Calculated properties

With r2SCAN, we obtain for a suspended (110)-oriented film, 0.63 nm in thickness, of RuAl (ruthenium aluminide) (space group Pm3̄m, #221) (3 atomic layers thick, top surface covered by an ordered chlorine overlayer at 7.9 atoms nm⁻²) (remark: magnetic here, unlike the bulk, perhaps spuriously; functionals differ widely on its moments) a largest atomic moment, m_max of 0.34 Bohr magnetons, a lowest site magnetic moment (largest moment taken as positive) of -0.07 Bohr magnetons and a Σμ_i over all atoms in the 7-atom cell of 0.30 Bohr magnetons. With r2SCAN, we obtain for a free-standing 1.1 nm thick (100) film of Mo (space group Im-3m) (7 atomic layers, with 10.1 N atoms/nm² adsorbed in an ordered layer on the top face) (remark: magnetic here, unlike the bulk, perhaps spuriously; another spin state competes) a largest atomic moment, m_max of 0.49 Bohr magnetons, a lowest site magnetic moment (largest moment taken as positive) of -0.06 Bohr magnetons and a Σμ_i over all atoms in the 8-atom cell of 0.55 Bohr magnetons. With PBEsol, we obtain for (0001) cleavage with V replacing Co atoms at the fracture plane in Co (cobalt) (space group P6₃/mmc, #194) (Γ_V = 4.78 nm⁻² (1 per 4 primitive 2D cells), cell charge q = 0, cleaved between atomic planes spaced by 1.98 Å) a maximum local magnetic moment at a rigid opening of 2.2 Å of 1.77 Bohr magnetons and a maximum local magnetic moment at large rigid separation of 1.76 Bohr magnetons. Calculations on a free-standing [100] NW (diameter 0.64 nm) of Rh (rhodium) (space group Fm3̄m, #225) (9 atoms per unit cell) with r2SCAN (remark: magnetic here, unlike the bulk, perhaps spuriously; functionals differ widely on its moments) yield a largest atomic moment, m_max of 1.20 Bohr magnetons, a lowest site magnetic moment (largest moment taken as positive) of 0.96 Bohr magnetons and a Σμ_i over all atoms in the 9-atom cell of 9.66 Bohr magnetons. Calculations on a free-standing [21̄1̄0] NW (diameter 1.09 nm) of WC (tungsten carbide) (space group P6̄m2, #187) (W₁₃C₁₃ per period, 26 atoms in total) with PBEsol on rescaled r2SCAN geometries (remark: functionals differ widely on its moments; its moments gain little, and may vanish with more k-points) yield a largest atomic moment, m_max of 0.06 Bohr magnetons, a lowest site magnetic moment (largest moment taken as positive) of 0.00 Bohr magnetons and a Σμ_i over all atoms in the 26-atom cell of 0.13 Bohr magnetons. With PBEsol on rescaled r2SCAN geometries, we obtain for a free-standing 1.78 nm thick (11-20) film of Os (space group P63/mmc) (13 atomic layers) (remark: the relaxation wasn't fully converged; functionals differ widely on its moments) a largest atomic moment, m_max of 0.00 Bohr magnetons.